DFT results

Q: What does rev-vdW-DF2 give for an adlayer of hfac on Ir(111) (1.61 nm² cell, hfac: hexafluoroacetylacetonate) (remark: a forced packing, past saturation)?
A: The work function at a coverage of 3.7 per nm² is 6.18 eV and the Bader net charge per adsorbed species (mean) at 3.7/nm² is -0.62 e.

Q: What does rev-vdW-DF2 give for an adlayer of NiCp on Ni/Si-terminated NiSi(010) (axes b < a < c) (A = 1.16 nm²) (remark: the surface itself rearranges)?
A: The work function at a coverage of 3.5 per nm² is 3.91 eV and the Bader net charge per adsorbed species (mean) at 3.5/nm² is -0.58 e.

Task: estimate the RPBE on rescaled r2SCAN geometries result for a substrate-free layer, 1.75 nm thick, parallel to the (0001) plane of hexagonal molybdenum phosphide (MoP) [P-6m2] (11 atomic planes, Mo termination on each side, ordered N adsorption on the top surface at 5.5 atoms nm⁻²) (remark: this method missed its lab check on elements' work functions).
Answer: electron work function W, mean of the top and bottom sides 4.29 eV

Task: estimate the rev-vdW-DF2 result for an adlayer of atomic Cl on Si-terminated hexagonal MoSi2(10-11) (1.07 nm² cell) (remark: the surface itself rearranges; at best metastable in rev-vdW-DF2; may be far too high, as forms that rebuild the surface were set aside).
Answer: work function at a coverage of 13.1 per nm² 5.62 eV and Bader net charge per adsorbed species (mean) at 13.1/nm² -0.68 e